PtZnSi4N4 [#132] was studied in r²SCAN, where its me* equals 1.44 m₀.
Ba2LaTaSe6 [R-3] was studied in vdW-DF2, where its me* equals 0.50 m₀.
Within r2SCAN+D3(BJ)-ATM, CsLuTeSe [#160] is found to have a me* of 0.45 m₀.
LiTaN2 [#122] was studied in GGA-PBEsol, where its me* equals 0.49 m₀.
Cd3ZnTe4 [Pm] was studied in r²SCAN, where its me* equals 0.10 m₀.
Li2TeI4Br2 [#5] was studied in r2SCAN+D3(BJ) (remark: doubtful), where its me* equals 0.49 m₀.
Within GGA-PBEsol, SrZnAl2O5 [#5] is found to have a me* of 0.36 m₀.
Y2GeS [I-42d] was studied in r²SCAN, where its me* equals 2.11 m₀.
In2Al2SbAs3 [Cm] was studied in LDA, where its me* equals 0.05 m₀.
AgGa3As2Se2 [#115] was studied in r2SCAN+D3(BJ)-ATM, where its me* equals 0.06 m₀.
Within HSE, B7P2Bi3Sb2 [#160] (remark: doubtful) is found to have a me* of 0.37 m₀.
ordered In0.2Ga0.8As0.8Sb0.2 [#8] was studied in r²SCAN, where its me* equals 0.03 m₀.